Calculated properties

Compound	Space group	System	Theory	Remark	Result	lab value
AlIn₂N₃	Fmm2	-	PET-OMAD-S (machine-learned potential)	without LO-TO splitting	highest zone-center phonon frequency 679 cm⁻¹	-
rhombohedral barium metatitanate	R3m	-	WC	-	calculated smallest direct gap 2.844 eV	BaTiO3 (P4mm): smallest direct gap 3.05 eV (298 K, optical absorption)
Zn₅HgTe₆	P3m1	-	TASK	-	calculated smallest direct gap 1.548 eV	-
Zn₄AuNi₃Sr₂	Amm2	-	AM05	-	volume 18.1 Å³ per atom	-
Au₂HfMg	Fm-3m	same cell size and shape as MgHfPd₂	AM05	-	lowest optical phonon at the zone centre (negative if imaginary) 88.88 cm⁻¹	-
AgPS	Pnma	-	DFT (LDA)	-	volume 19.6 Å³ per atom	-
Pb₂Na₂Se₃	C2/m	-	PET-OMat-S (machine-learned potential)	-	shear modulus (Hill average) 9.75 GPa; Young's modulus (Hill average) 25.40 GPa; Poisson's ratio (Hill average) 0.302; longitudinal speed of sound in a polycrystal 2.646 km/s; transverse speed of sound in a polycrystal 1.408 km/s; elastic Debye temperature 145.1 K	-
SmIr2Sn2	I4/mmm	-	HSEsol	-	density of states within about 0.2 eV of the Fermi level 0.318 states/eV per atom; spin polarisation near the Fermi level 25.47 %; largest spin moment on one atom 5.886 μB	-